IrTi$_{3}$ (space group No. 225); rev-vdW-DF2; N(E) within ~0.4 eV of E$_{F}$ 1.485 states/eV per atom